First-principles data

We ran r2SCAN on NbNiPt5 (space group P4/mmm) and found that its Curie temperature is 195 K, its molecular-field ordering temperature is 289 K and its Curie–Weiss temperature is 289 K.